{"compound": "delta-tungsten mononitride", "space_group": "No. 187", "method": "PBE+rVV10L", "density of states within about 0.2 eV of the Fermi energy [states/eV per atom]": 0.518, "average Fermi velocity [10⁵ m/s]": 6.993}
{"compound": "FeLiP", "space_group": "No. 129", "system": "antimony on the phosphorus site, 25% Sb", "method": "GGA-PBEsol", "density of states within about 0.4 eV of the Fermi energy [states/eV per atom]": 0.558}
{"compound": "MnBe3(111) surface", "space_group": "No. 221", "system": "11.2 Å film", "method": "DFT-LDA", "remark": "doubtful: it includes the strain energy of another functional's geometry", "E_surf [J/m2]": 2.8}
{"compound": "wurtzite indium nitride", "space_group": "No. 186", "system": "silicon on the nitrogen site, 1 in 18", "method": "PBEsol+D3", "remark": "doubtful: the moment doesn't fit the electron count, so bands are partly filled on this k-mesh", "net magnetic moment of the simulation cell (spin only) [Bohr magnetons]": 0.701, "maximum local spin moment [Bohr magnetons]": 0.202}
{"compound": "NbHfC2(11-20) surface", "space_group": "No. 166", "system": "9.7 Å film", "method": "GGA-PBEsol", "density of states within about 0.2 eV of the Fermi energy [states/eV per atom]": 0.374}
{"compound": "BiSbS3", "space_group": "No. 12", "method": "r²SCAN+D3(BJ)", "atomic volume [Å^3/atom]": 26}
{"compound": "tantalum pentoxide", "space_group": "No. 12", "system": "tin on the tantalum site, 12.5% Sn", "method": "HSE06@PBE", "remark": "doubtful", "theoretical widest band gap in the vicinity of the Fermi level [eV]": 2.968, "expt.": "Ta2O5 (phase not stated): band gap = 4.0 eV (n-type)"}
{"compound": "Cu2YGe2(100) surface", "space_group": "No. 139", "system": "4.0 Å film", "method": "GGA-PBE", "work function Φ [eV]": 4.2}
{"compound": "CGe4Si7", "space_group": "Cm", "system": "Ga substituting for Ge (next to 2 Ge and 2 Si), 12.5% Ga", "method": "GFN1-xTB (tight binding)", "density of states within about 0.4 eV of the Fermi energy [states/eV per atom]": 0.225}
{"compound": "ordered Zr0.2Ti0.8N", "space_group": "No. 12", "method": "PET-MAD-S 1.6 (machine-learned potential)", "compression modulus [GPa]": 240}
{"compound": "WGeSi", "space_group": "No. 107", "system": "neutral germanium on the tungsten site, 27-atom cell", "method": "GGA-PBE", "density of states within about 0.4 eV of the Fermi energy [states/eV per atom]": 0.246}
{"compound": "ordered AlP0.5As0.5", "space_group": "No. 8", "method": "HSE06+D4", "theoretical smallest direct gap [eV]": 2.444}